Simulation summary

formula & case & theory & remark & result \\
\hline
clean NiSi(010) with adsorbed SiH$_2$, face indexed in Pnma with b the shortest axis & undissociated, 0.89 molecules/nm² & r2SCAN+rVV10 & the thin slab distorts; the surface is metastable, as it has a lower form; at best metastable, as a reacted form is lower in r2SCAN+rVV10; a bond of the surface opens & deformation energy of the surface 1.24 eV; deformation energy of the adsorbate 0.17 eV; interaction energy of the deformed adsorbate and surface -5.51 eV; nonlocal dispersion term of the adsorption energy -0.21 eV; zero-point energy change on adsorption 0.14 eV; highest harmonic wavenumber of the adsorbate 2152 cm-1 \\
amorphous InGaZnO4 of low density (5.24 g/cm³) & O atom (neighbours Ga at 1.86 Å (which has 4 O), In at 2.20 Å (5 O), In at 2.32 Å (5 O), In at 2.43 Å (5 O); 2.75 Å from the defect) at an O vacancy holding one H (charge +1; as H on metal; the missing O was bonded to 1 In, 1 Ga and 1 Zn; nearest metals Zn at 1.8 Å, In at 2.0 Å, Ga at 2.8 Å, Zn at 3.0 Å and Zn at 3.3 Å) & LAK on r2SCAN geometries & such values missed their lab check; a learned potential made the glass; the structure isn't a minimum in HSE06; the sign means little, as η is near 1 & quadrupole coupling C_Q of ¹⁷O -3.19 MHz; field-gradient asymmetry η 0.98 \\
surface reaction Nb(CH$_3$)$_3$Cl$_2$(ads) + SiCl$_3$(ads) → Nb(CH$_3$)$_3$Cl(ads) + SiCl$_4$(ads) on Si-terminated NbSi$_2$(10$\bar{1}$2) & - & harmonic transition-state theory on RPBE//rev-vdW-DF2 & the surface itself rearranges; only an estimate, as no saddle converged & log10 of the forward rate constant in s⁻¹ (200 °C, per site at unit coverages) -0.8; log10 of the forward rate constant in s⁻¹ (300 °C, per site at unit coverages) 1.8; log10 of the forward rate constant in s⁻¹ (400 °C, per site at unit coverages) 3.5; log10 of the backward rate constant in s⁻¹ (300 °C, per site at unit coverages) -3.0 \\
gas-phase electron-impact dissociative ionization Ir(CO)(NH$_3$) + e⁻ → NH$_3$⁺ + Ir(CO) + 2e⁻ & - & r2SCAN-D4//ωB97X-D3(BJ) & not checked against measurements & thermochemical threshold energy at 0 K 11.73 eV \\
initially bare monoclinic HfO2(-111), after replacing 6.9 O per nm² by S & 1.31 nm² cell & r2SCAN+rVV10 & a rebuilt layer, which a real surface needn't reach & shift of the vacuum level from the unmodified surface (against the potential deep in the slab) 1.00 eV \\
OH-terminated α-cristobalite SiO$_2$(101) with 4.9 single Si-OH groups per nm² & band of the Hf-O stretch of OH bonded to Hf (the 3rd highest in wavenumber of 3 such; 2 modes per cell) at the reacting site before the step Hf-O-H* + HfCl4 → Hf-O-HfCl3* + HCl (earlier: HfCl4 binds at O-H and loses Cl as HCl, then H2O replaces the grafted group's Cl with OH, releasing HCl (three times)), cell covering 1.6 square nanometres & rev-vdW-DF2 & not checked against measurements & infrared intensity (per cell, field normal to the surface) 5.6 km/mol \\
4H-silicon carbide & V$_\text{C}$-P$_\text{Si}$ pair, 4H polytype, charge +1, on the C site with 4 Si at 1.88 to 1.90 Å and the Si site with 4 C at 1.89 to 1.90 Å, atom: P with 3 C at 1.86 Å, part of the defect & r2SCAN ΔSCF & such values missed their lab check, which had only other elements & core-level P 2p binding-energy shift (relative to P on Si's site at charge +1) -2.01 eV; initial-state part of the P 2p shift (relative to P on Si's site at charge +1) -1.83 eV; final-state (screening) part of the P 2p shift (relative to P on Si's site at charge +1) -0.18 eV \\
Re at the Σ5 (001) twist grain boundary in bcc Mo & one solute atom per 0.99 nm² & RPBE & only its sign in r2SCAN was checked against measurements & Rice-Wang change in the work of separation per solute atom (negative if embrittling) (solute at its most stable site on either fracture surface) 0.29 eV \\
InGaZnO4 (R3m) with Zr on 25% of the Zn sites (3.1×10²¹ cm⁻³) & crystal with Ga and Zn in separate layers, periodic array of neutral dopants, at the undoped r2SCAN lattice, no spin-orbit coupling & LAK on r2SCAN geometries & not checked against measurements; the valence band edge is ill-defined & mean energy of the lowest Zr d level in the conduction band (above the valence band edge) 4.76 eV; bottom of the lowest Zr d level in the conduction band (above the valence band edge) 4.60 eV; top of the lowest Zr d level in the conduction band (above the valence band edge) 4.80 eV; filling of the lowest Zr d level in the conduction band 0.0 %; share on Zr of the lowest Zr d level in the conduction band 60 % \\
zinc-blende Si$_{0.5}$Ge$_{0.5}$ & V$_\text{Si}$-V$_\text{Ge}$ pair, an ordered alloy, charge +1, spin 1/2, about Cs symmetry, nucleus: Si with 3 Ge at 2.39 to 2.40 Å, with the most spin & r2SCAN on HSE06 geometries & - & net spin on the atom (in its Voronoi cell) 0.424 electrons \\
gas-phase electron-impact dissociative ionization e + SeHF → SeH⁺ + F + 2e & - & B2GP-PLYP-D3(BJ)//ωB97X-D3(BJ) & not checked against measurements & thermochemical threshold energy at 0 K 12.92 eV \\
Si$_{30}$B$_8$O$_{72}$ model of borosilicate glass with four B for every 15 Si & reaction B-O + H2O → B-OH + H-O of one molecule with one B-O bond, scission of one 1.37 Å bond chosen for its low-energy product, with 3 O around the attacked boron and 2 B subtending 130° at the leaving oxygen & r2SCAN+rVV10 & not checked against measurements; the glass is a bond-switching model & energy of the molecule beside the bond before it reacts (relative to the free gas and the empty glass) -0.49 eV \\
amorphous Ga-Zn mixed oxide with a molar Ga-to-Zn ratio of 1:1 & O atom (bonded to 2 Ga and 1 Zn; 2.94 Å from the defect) at an O vacancy holding one H (charge +1; as H on metal; the missing O was bonded to 3 Ga; nearest metals Ga at 1.7 Å, Ga at 2.0 Å, Ga at 2.7 Å, Zn at 3.2 Å and Zn at 3.2 Å) & r²SCAN & not checked against measurements; a learned potential made the glass; without the cell's charged background, about 0.2 eV higher per unit of positive charge; with the core hole its sign may differ & initial-state O 1s binding-energy shift (relative to its element's mean in the defect-free film) 0.34 eV; initial-state O 1s binding-energy shift (relative to the same atom without the defect) 0.03 eV \\
single Li atom on free-standing monolayer 1H-MoS$_2$ with one S of the top layer substituted by O & adatom arriving from the upper side, at its relaxed position & r2SCAN+rVV10 & the spin state depends on the k-mesh & Hirshfeld moment of Li 0.00 μB; net spin moment 1 μB \\
unsupported 3-cation-layer Hf$_{0.5}$Zr$_{0.5}$O$_2$ (001) slab cleaved from the monoclinic P21/c phase & alternating Hf and Zr planes, bare surfaces & r2SCAN+rVV10 & not checked against measurements; it may have no barrier to the lower form; only metastable & effective coordination number in cation layer 1 (counted from the face with the higher vacuum level) 4.9; effective coordination number in cation layer 2 (counted from the face with the higher vacuum level) 6.3; effective coordination number in cation layer 3 (counted from the face with the higher vacuum level) 5.0 \\
amorphous In-Zn mixed oxide with a molar In-to-Zn ratio of 1:3 & In atom (neighbours O at 2.15, 2.20, 2.23, 2.31, 2.31 and 2.42 Å; nearest metal Zn at 2.99 Å; 2.22 Å from the defect) at an O vacancy (charge +1; the missing O was bonded to 1 In and 3 Zn; nearest metals Zn at 1.9 Å, Zn at 2.0 Å, Zn at 2.1 Å, In at 2.2 Å and Zn at 3.1 Å) & r²SCAN & not checked against measurements; a learned potential made the glass; it may ionize in a larger cell; this method's Ga and In couplings were 30 to 70% too small in two measured radicals; the isotropic part lacks core polarization; this form is never the stable one in HSE06 & isotropic ¹¹⁵In hyperfine coupling 300 MHz; principal ¹¹⁵In hyperfine value (smallest in size) 283 MHz; principal ¹¹⁵In hyperfine value (middle in size) 284 MHz; principal ¹¹⁵In hyperfine value (largest in size) 332 MHz \\